Calculated properties

formula; case; theory; remark; Zr 4d share of the orbital emptied by vertical ionization [%]; share of the orbital emptied by vertical ionization that lies outside the free atoms' occupied shells [%]; root-mean-square radius of the orbital emptied by vertical ionization [Å]
gaseous ZrCl; name: zirconium monochloride; ωB97M-V//ωB97X-D3(BJ); a ground state's spin is unsure; 92; 6; 1.4